DFT-HSE06 predicts that hexagonal MnPdNi (P-6m2, #187) has a density of states within about 0.4 eV of the Fermi level of 0.297 states/eV per atom, a spin polarisation near the Fermi level of -29.82 % and a largest spin moment on one atom of 4.221 μB.
r²SCAN+rVV10 gives monoclinic AgRhF5 (C2/c, #15) a density of states within about 0.4 eV of the Fermi level of 0.455 states/eV per atom, a spin polarisation near the Fermi level of -67.53 % and a largest spin moment on one atom of 0.418 μB.